First-principles data

With DFT-r2SCAN, we obtain for Ti8Ta4PtAu11C8 (space group R-3m) an atomic volume of 14.2 Å³/atom.
Calculations on Pd5Tl (space group C2/m) with DFT-r2SCAN yield a magnetic moment of 0.00 μ_B/atom.
With DFT-r2SCAN, we obtain for MgWN2 (space group P-6m2) an atomic volume of 9.8 Å³/atom.
Calculations on Sn2GeO6 (space group P2_1/c) with r2SCAN+rVV10 yield an atomic volume of 10.9 Å³/atom.
Calculations on a nitrogen monovacancy in Zn2GaTaN4 (space group Pbca) with r2SCAN, against HSE06's band edges yield a donor ionization energy of 0.91 eV, an acceptor level position above E_v of 3.05 eV and a deepest defect level measured from the nearest band edge of 0.91 eV.
Calculations on a LaCo3Pt2(21-31) slab (space group P6/mmm) with DFT-r2SCAN yield a WF of 3.83 eV.
With DFT-r2SCAN, we obtain for MoO3 (space group P2_12_12) a formation energy ΔE_cp relative to the most competing phases of 6 meV per atom.
With DFT-HSE06, we obtain for Ra2Sr2Ta3NbO14 (space group Pmm2) a theoretical VBM–CBM gap of 3.09 eV.
With DFT-r2SCAN, we obtain for LaZr4SbN2 (space group Cmcm) a formation energy from the elements of -1.36 eV/atom.
With DFT-HSE06, we obtain for monazite LaPO4 a clamped-ion dielectric permittivity ε(∞) of 3.18, a lowest zone-center optical phonon frequency of 86 1/cm and a highest Γ-point phonon frequency including LO–TO splitting of 1182 1/cm.
With DFT-r2SCAN, we obtain for MgAl3C2N (space group P6_3/mmc) a r2SCAN high-frequency relative permittivity of 6.43.
Calculations on Pt2ThO4 (space group I4_1/a) with DFT-r2SCAN yield a r2SCAN high-frequency relative permittivity of 8.12.
Calculations on TiTaRu2 (space group Fm-3m) with DFT-r2SCAN yield an atomic volume of 15.1 Å³/atom.
Calculations on the (01-12) surface of Mg3WO6 (space group R-3) with DFT-r2SCAN yield an E_ad (intact H2, r2SCAN) of -0.19 eV.
Calculations on La2Hf3NTe2 (space group I4/mmm) with DFT-r2SCAN yield an atomic volume of 24.7 Å³/atom.
With DFT-r2SCAN, we obtain for Pt8Ge (space group P-31m) an atomic volume of 15.2 Å³/atom.